First-principles data

Compound, Symmetry, System, Method, Remark, Largest spin moment on one atom [μB]
BaCuMnTe3, P21/m, at the lattice parameters of BaCuMnSe3, DFT (r2SCAN), "doubtful: the run may have ended in a false, metastable or unconverged electronic or spin state", 3.502